{"formula": "KNa2Sb", "sg": "Pmmn", "xc": "HSEsol", "formation enthalpy [eV/atom]": -0.5}
{"formula": "(110)-oriented FeAl3 surface", "sg": "#123", "xc": "r2SCAN", "specific surface energy [J m-2]": 1.1}